derived from r2SCAN and from Eliashberg theory (on PBEsol's linear response) gives RhH2 in Fm-3m a thermodynamic critical field H_c at 0 K of 0 mT.
r2SCAN+rVV10 gives KSbTe2 in Fdd2 (remark: without LO-TO splitting) a highest Γ-point phonon frequency of 164 cm^-1.
a model fitted to full electron-phonon transport (PBEsol, on bands fitted to HSE06's, with spin-orbit coupling) gives 6R-lead iodide in R-3m (carriers: holes) an optimal orientation-averaged p-type S²σ from a model fitted to full e-ph matrix elements of 2.2 μW/(cm K²).
r2SCAN, for the best-conducting or the mean polarisation predicts that YN6 in P63/m (remark: above a zero of ε1 at 0.39 eV that is too damped to count) has a ħω_p of the lowest plasmon (most conductive polarisation or polarisation average) of 1.67 eV.
r2SCAN+rVV10 predicts that Rb2SiTe3 in P-1 has an average volume per atom of 40.0 Å³ per atom.
DFT (PBEsol) predicts that Ti2OsRh in Fm-3m has a D_calc of 11.22 g/cm^3 and a total density of states (TDOS) at E_F of 0.86 per eV per atom.
r2SCAN meta-GGA predicts that KNaHg2Bi2 in P-4m2 has a modulus of rigidity of 11.1 GPa and an elastic modulus of 29.8 GPa.
DFT (PBEsol) predicts that VMoP2 in P-6m2 has a D_calc of 6.41 g/cm^3 and a total density of states (TDOS) at E_F of 0.59 per eV per atom.
r2SCAN meta-GGA gives Sr2AlSbO6 in R-3 an average volume per atom of 11.7 Å³ per atom.
r2SCAN meta-GGA predicts that Na3InP2 in P21/c has a D_calc of 3.10 g/cm^3, a decomposition energy ΔE_d (compound minus competing phases) of -71 meV/atom and a crystal binding energy relative to isolated atoms of 2.61 eV per atom.
phonons alone in r2SCAN, at 300 K gives SrZnSi in P63/mmc an electron mean free path λ at 300 K (r2SCAN) of 10.8 nm.
r2SCAN meta-GGA predicts that OsAsP in Pmn21 has a formation enthalpy of -0.44 eV per atom.